Compound & Space group & Case & Theory & Remark & Ionization energy [eV] & experiment \\
\hline
CsMgCl$_3$ (cesium magnesium chloride) & - & (11$\bar{2}$0)-oriented slab, slab thickness of about 7 Å, indexed in the ordered cell, Cl atoms nearest the surface replaced with H & PBE0@PBE & - & 6.58 & - \\
ilmenite lithium niobate & - & (11$\bar{2}$0) face, d$_{slab}$ = 7.8 Å & PBE & - & 6.97 & - \\
zinc-blende GaAs & F-43m & (110) surface, 16.1 Å film & PBEsol & - & 4.93 & ionisation energy 5.4 eV (single crystal, (110) face, cleaved surface, photoelectric yield spectra) \\
Si (silicon) & - & (110) face, hydrogen-terminated film, 15.5 Å thick & PBE & - & 4.66 & - \\
BiSbSe$_3$ & - & two-dimensional (2D) nanosheet & RPBE & doubtful & 5.56 & - \\
GeSiCSn & P3m1 & (11-20) surface, 7.4 Å film & PBEsol & - & 4.60 & - \\
Cd$_2$PCl & P3m1, No. 156 & (11$\bar{2}$0) face, d$_{slab}$ = 6.4 Å & SCAN & - & 5.58 & - \\
Ge2Si & C2/m & (100) surface, 6.0 Å film, hydrogen-capped & HSE06@PBE & - & 4.95 & - \\